RPBE//rev-vdW-DF2 predicts that the reaction CH2N* → CH2* + N* on Cu(111) (remark: not checked against measurements) has a reaction energy (each species adsorbed separately) of 2.02 eV.
r²SCAN+SOC gives PdIn [Pm-3m] (remark: not checked against measurements) a Fermi surface area summed over both spins of 33.8 Å⁻², a mean Fermi velocity of 11.8 ×10⁵ m/s and a density of states at the Fermi level of 0.308 states/(eV atom).
LAK on r²SCAN geometries gives a Ga atom (with a share of the trapped electrons; neighbours O at 1.85, 1.91 and 1.99 Å; nearest metal Zn at 2.33 Å; 3.67 Å from the defect) at interstitial H (charge -1; as a hydroxyl; nearest metals Ga at 2.5 Å, Zn at 2.5 Å, Ga at 2.6 Å, In at 3.0 Å and Zn at 3.4 Å) in amorphous In-Ga-Zn oxide (In:Ga:Zn = 1:3:2) (remark: such values missed their lab check; a learned potential made the glass; metals trap two of the electrons, and in HSE06 such forms are almost never as stable as charge +1) a quadrupole coupling C_Q of ⁷¹Ga of -31.0 MHz and a field-gradient asymmetry η of 0.69.
ωB97M-V//r²SCAN+rVV10 gives the reaction O-H* + Ru(EtCp)2 → O-Ru(EtCp)* + EtCpH (Ru(EtCp)2 = bis(ethylcyclopentadienyl)ruthenium) at a full inhibitor layer of butyltrihydroxysilane (bound by Si(nBu)(OH)3 + H* → SiC4H11O2* + H2O; 2.8 per nm²), less one molecule per cell, on amorphous SiO2 with 4.1 OH per nm² (1.45 nm² cell) (remark: not checked against measurements; an unconfirmed saddle; one patch of a glass that a learned potential made; the slab has a lower form) a transition-state energy (relative to the separated reactants) of 1.25 eV and an activation barrier (from the adsorbed state) of 2.39 eV.
rev-vdW-DF2//r²SCAN+rVV10 predicts that the reaction HBr(g) → HBr(surface, split or whole) on m-ZrO2(-111), initially bare, θ(HBr) = 1.5 nm⁻² (1.33 nm² cell) (remark: not checked against measurements) has a mean reaction energy (from zero up to this coverage) of -1.95 eV and a mean reaction energy (from 0.8 per nm² up to this coverage) of -1.94 eV.
ωB97M-V without VV10//ωB97X-D3(BJ) predicts that gaseous In(CF3)2 (name: bis(trifluoromethyl)indium) (remark: not checked against measurements) has a mean static electronic polarizability of 11.3 Å³.
DD-RSH-CAM predicts that Co_i in C40 MoSi2 has a distance from the Co atom to its nearest neighbour, Si (charge -1) of 2.00 Å.
PBEsol on HSE06 geometries predicts that the In_Si-Si_i associate in c-Si (charge 0, spin 1/2, about Cs symmetry, nucleus: In with 5 Si at 2.44 to 2.79 Å, part of the defect, 2.52 Å from the atom with the most spin) (remark: probably depends on the cell's size; the isotropic part lacks core polarization) has an isotropic ¹¹⁵In hyperfine coupling a of 34.9 MHz and an axial ¹¹⁵In hyperfine coupling b (A∥ = a + 2b) of 13.0 MHz.
r²SCAN+rVV10 gives the reaction O-H* + Ru(tmm)(CO)3 → O-Ru(CO)3(tmm·H)* (Ru(tmm)(CO)3 = tricarbonyl(trimethylenemethane)ruthenium) at a full inhibitor layer of butanethiol (bound by BuSH + OH* → C4H9S* + H2O; 5.2 per nm²), less one molecule per cell, on amorphous InGaZnO4 with 6.9 OH per nm² (1.16 nm² cell) (remark: not checked against measurements; one patch of a glass that a learned potential made; the slab has a lower form) a reaction energy (from the separated reactants to the adsorbed products) of 1.92 eV.
vdW-DF2 gives MoO2Cl2 over Ir(111) partly covered by a (2×2) O adlayer of one-quarter monolayer in fcc threefold hollows (coverage 0.98 per nm², intact) (remark: a bond of the surface opens) a shortest bond from adsorbate Mo to surface O of 1.84 Å.
ωB97M-V/C-PCM//B3LYP-D4 predicts that the Si(GeH3)(OH)2-H + HO2⁻ reaction (Si-H oxidation in water, cluster model of SiGe) (3 further explicit waters, etchant at 1 mol/L, multistep oxidation) (remark: this method missed its lab check) has a Gibbs energy of the reactant complex relative to the separated reactants (25 °C) of -21.2 kJ/mol, a Gibbs energy of the first transition state relative to the separated reactants (Si-O forms, 25 °C) of 10.6 kJ/mol, a Gibbs energy of the intermediate relative to the separated reactants (adduct, 25 °C) of -10.8 kJ/mol, a Gibbs energy of the second transition state relative to the separated reactants (H-O forms, Si-H breaks and O-O breaks, 25 °C) of 37.9 kJ/mol and a Gibbs energy of the product complex relative to the separated reactants (25 °C) of -468.0 kJ/mol.
r2SCAN meta-GGA gives F on O's site next to F on O's site in α-Al2O3 [R-3c] (charge -2) (remark: such values missed their lab check) an initial-state O 1s binding-energy shift from the perfect crystal (one atom 4.1 Å from the defect's centre) of -1.61 eV and an initial-state O 1s binding-energy shift from the perfect crystal (one atom 4.8 Å from the defect's centre) of -1.09 eV.
HSE06 hybrid DFT gives the Ge_Ga-v_Ga associate in hexagonal GaN (charge 0, spin 1, about C1 symmetry, nucleus: Ga with 4 N at 1.92 to 1.95 Å, 1.92 Å from the atom with the most spin, the higher in isotropic coupling's size of 2 such) (remark: the isotropic part lacks core polarization) an isotropic ⁶⁹Ga hyperfine coupling a of -51.9 MHz and an axial ⁶⁹Ga hyperfine coupling b (A∥ = a + 2b) of 0.58 MHz.
rev-vdW-DF2 gives the reaction PF* → F* + P* on Al-terminated RuAl(100) (remark: not checked against measurements) a reaction energy (each species adsorbed separately) of -2.23 eV.
PBEsol on HSE06 geometries predicts that a Si vacancy (charge -1; spin moment 1 μB; 4.8 Å into the Si0.75Ge0.25 from the interface; nearest its centre are Si at 1.8 Å, Ge at 2.0 Å and Si at 2.0 Å) in a stack of SiO2 on Si0.75Ge0.25(001) strained to Si (remark: atoms' shifts narrowly missed their lab check; one small model of the interface; the alloy is an ordered stand-in) has an initial-state Ge 2p binding-energy shift caused by the defect (one atom 3.7 Å from the defect's centre) of -0.43 eV, an initial-state Si 2p binding-energy shift caused by the defect (one atom 3.7 Å from the defect's centre, the lower in value of 2 sorts there) of -0.38 eV, an initial-state Si 2p binding-energy shift caused by the defect (one atom 3.7 Å from the defect's centre, the higher in value of 2 sorts there) of -0.28 eV, an initial-state Si 2p binding-energy shift caused by the defect (mean over 2 atoms 3.8 Å from the defect's centre) of -0.33 eV, an initial-state Ge 2p binding-energy shift caused by the defect (one atom 3.8 Å from the defect's centre) of -0.23 eV and an initial-state Ge 2p binding-energy shift caused by the defect (one atom 3.9 Å from the defect's centre, the lower in value of 2 sorts there) of -0.42 eV.
r²SCAN+rVV10 predicts that an isolated slab with 8 metal-atom layers built from bulk P21/c Hf0.5Zr0.5O2 in the (011) orientation (Hf and Zr in alternate planes, with 5 H2O taken up on each face per 38 Å² cell) (remark: not checked against measurements) has an energy relative to the bulk monoclinic (P21/c) phase and free H2O at 0 K of -247.5 meV per cation.
r²SCAN on HSE06 geometries predicts that v_Si in HfSiO4 [I4_1/amd, tetragonal] (charge +1, spin 3/2, about Cs symmetry, nucleus: O with 1 O at 1.31 Å and 2 Hf at 2.15 to 2.79 Å, 5.59 Å from the atom with the most spin) (remark: this charge is never the stable one; a lower, rearranged state exists; the state is in doubt; the ground state is unsure) has a quadrupole coupling eQVzz/h of ¹⁷O of -13.9 MHz and a net spin on the atom (in its Voronoi cell) of 0.462 electrons.
rev-vdW-DF2 on r²SCAN+rVV10 geometries gives one Ag atom on free-standing nanoporous graphene with a pore made by removing one carbon hexagon, its 6 rim atoms replaced by O (remark: the same calculation in r2SCAN+rVV10 missed its lab check) a binding energy (at its deepest site, against the free atom, positive if bound) of 0.20 eV, an energy relative to the free atom (at the transition state for passing through) of -0.03 eV, an energy relative to an adatom on the pristine sheet (at its deepest site) of -0.04 eV and an energy relative to an adatom on the pristine sheet (at the transition state for passing through) of 0.13 eV.
r²SCAN+rVV10 gives Ti(OiPr)4 adsorbed on bare cubic TaN(100), distorted (coverage 0.65 per nm², intact) (remark: the thin slab distorts; the surface is metastable, as it has a lower form) a deformation energy of the surface of 1.26 eV, a deformation energy of the adsorbate of 4.43 eV, an interaction energy of the deformed adsorbate and surface of -11.02 eV and a nonlocal dispersion term of the adsorption energy of -1.55 eV.
ωB97M-V//ωB97X-D3(BJ) predicts that the gas-phase dissociative electron attachment e⁻ + InMe2(NEtMe) → InMe2⁻ + NEtMe (remark: not checked against measurements) has a thermochemical threshold energy at 0 K of 1.44 eV.
HSE06 (relaxed in HSE06) gives oxygen interstitial defect in amorphous In-Ga-Zn oxide of metal composition In:Ga:Zn = 4:1:1 (at a site where it rests at charge 0 as a peroxide ion, with O bonded to Zn at 2.01 Å, In at 2.21 Å, In at 2.65 Å, and O bonded to In at 2.20 Å, In at 2.26 Å, Fermi level at the conduction band minimum, against ½O2) (remark: a learned potential made the glass; not checked against measurements, and a related check on crystals missed; one site in one model; includes a lasting rearrangement of the glass) a formation energy (charge 0) of 0.20 eV and a formation energy (charge -1) of 0.35 eV.
DFT (PBEsol) gives Cr_Ta in cubic TaC (remark: not checked against measurements) an isotropic principal value of the elastic dipole (positive if it expands the crystal) of -7.5 eV.
rev-vdW-DF2 gives cleavage of hydrogen from surface-bound SiHF2, with SiF2 and H both staying adsorbed, on NiSi2(111) terminated by silicon (remark: not checked against measurements) a reaction energy (each species adsorbed separately) of 0.22 eV.
r²SCAN ΔSCF on r²SCAN+rVV10 geometries predicts that a Cl atom (in Cl3Ti; bonded to Ti, and to Ti of the surface; one of 3 alike) of reacted TiCl4 (split into Cl3Ti (on Si and Ti) and Cl (on Ti)) on clean C54 TiSi2(001) surface (coverage 0.64 per nm²) (remark: not checked against measurements; the thin slab distorts; the surface is metastable, as it has a lower form; other products may be lower) has a core-level Cl 2p3/2 binding-energy shift (relative to Cl bonded to Ti in gaseous TiCl4, after adding the adsorbate-free surface's work function) of -2.98 eV, an initial-state part of the Cl 2p3/2 shift (relative to Cl bonded to Ti in gaseous TiCl4, after adding the adsorbate-free surface's work function) of -0.81 eV and a final-state (screening) part of the Cl 2p3/2 shift (relative to Cl bonded to Ti in gaseous TiCl4, after adding the adsorbate-free surface's work function) of -2.17 eV.
HSE06 hybrid DFT gives the B_Si-v_N associate in beta-Si3N4 [P6_3/m, hexagonal] (charge +1, spin 1/2, on the N site with 3 Si at a mean 1.73 Å, about Cs symmetry, nucleus: N with 3 Si at 1.70 to 1.76 Å, 1.7 Å from the atom with the most spin) (remark: this charge is never the stable one) a principal ¹⁴N hyperfine value (smallest in size) of 10.7 MHz, a principal ¹⁴N hyperfine value (middle in size) of 10.9 MHz, a principal ¹⁴N hyperfine value (largest in size) of 16.2 MHz and a core-polarization part of the isotropic ¹⁴N hyperfine coupling of -1.52 MHz.
rev-vdW-DF2 gives an adlayer of atomic F on Al/Co-terminated CoAl(110) (0.91 nm² cell) (remark: the surface itself rearranges; the program warned about an electronic state) a work function (11.0 per nm²) of 5.47 eV, a mean Bader charge per adsorbate (11.0 per nm²) of -0.87 e, a work function (13.2 per nm²) of 5.61 eV and a mean Bader charge per adsorbate (13.2 per nm²) of -0.86 e.
scalar-relativistic r²SCAN gives the Be + C system (two neutral atoms in free space) (lowest electronic state found, classical scattering by the repulsive part of the potential, Be striking C at rest, by laboratory energy) (remark: not checked against measurements) a nuclear stopping cross section (at 175 eV) of 77.5 eV Å², a nuclear stopping cross section (at 525 eV) of 98.7 eV Å², a nuclear stopping cross section (at 1750 eV) of 111 eV Å² and a nuclear stopping cross section (at 5251 eV) of 93.8 eV Å².
HSE06 hybrid DFT gives F_S defect in a free-standing 2H-MoS2 monolayer (remark: such sites, shapes and spins missed their lab check) a distance from the F atom to its nearest neighbour, Mo (charge -1) of 2.06 Å and a Bader charge of the F atom (charge -1) of -0.75 e.
ωB97M-V/SMD//B3LYP-D4 with 12 explicit outer waters predicts that the binding of C3H2O4²⁻ to [Ga(C3H2O4)(H2O)4]⁺ in water to give [Ga(C3H2O4)2(H2O)2]⁻ and 2 H2O (ligand, in any protonation state: malonate) (remark: this method missed its lab check; the method's mean absolute error on like measurements is 1.8 log units) has a log10 of the binding constant at 25 °C of 8.6 and a standard Gibbs energy of reaction at 25 °C of -49.1 kJ/mol.
r²SCAN+rVV10 gives the reaction Ru(tmm)(CO)3 → Ru(tmm)(CO)3* (between the inhibitors; Ru(tmm)(CO)3 = tricarbonyl(trimethylenemethane)ruthenium) at a full inhibitor layer of trimethylamine (bound by NMe3 → C3H8N* + ½ H2; 3.2 per nm²), less one molecule per cell, on clean Ru(0001) (1.57 nm² cell) (remark: not checked against measurements; other bonds change too) a reaction energy (from the separated reactants to the adsorbed products) of -3.43 eV.
r2SCAN meta-GGA predicts that HfO2 (polar orthorhombic, No. 29) doped with Al and Nb on 6.25% and 6.25% of the cation sites respectively ((001) film at 0% biaxial strain, one quasi-random Hf28Al2Nb2O64 cell, single domain, axis 1 the long one and 3 along the polarization as counted from fluorite) (remark: not checked against measurements) has a piezoelectric constant d33,f of a clamped film (along its normal) of -3.81 pm/V.
r2SCAN meta-GGA predicts that Ta located at the Σ7 (321)[-111] symmetrical tilt grain boundary in body-centred cubic Mo (one solute atom per 0.93 nm²) (remark: only its sign was checked against measurements) has a Rice-Wang change in the work of separation per solute atom (negative if embrittling) (solute left where the cleavage finds it) of 0.23 eV and a change in the work of separation per area (solute left where the cleavage finds it) of 0.04 J/m².